{"compound": "gas-phase DEA pathway of Pt(CO)2(PF3) with Pt(CO)(PF3)⁻ as the ionic fragment and CO as the neutral fragment", "method": "PBE0-D3(BJ)//ωB97X-D3(BJ)", "remark": "not checked against measurements", "thermochemical threshold energy at 0 K [eV]": 0.22}
{"compound": "gas-phase dissociative electron attachment e⁻ + HfF4(py) → HfF3(py)⁻ (rearranged) + F", "system": "py: pyridine", "method": "r²SCAN-D4//ωB97X-D3(BJ)", "remark": "not checked against measurements", "thermochemical threshold energy at 0 K [eV]": 5.05}
{"compound": "the gas-phase ion-pair formation e⁻ + CrO(OH) → CrO⁺ + OH⁻ + e⁻", "method": "B2GP-PLYP-D3(BJ)//ωB97X-D3(BJ)", "remark": "not checked against measurements; spin-contaminated", "thermochemical threshold energy at 0 K [eV]": 11.49}
{"compound": "SnHBr2 + H⁺ + 2e⁻ channel in the electron ionization of gas-phase SnH2Br2", "method": "B2GP-PLYP-D3(BJ)//ωB97X-D3(BJ)", "remark": "not checked against measurements", "thermochemical threshold energy at 0 K [eV]": 16.46}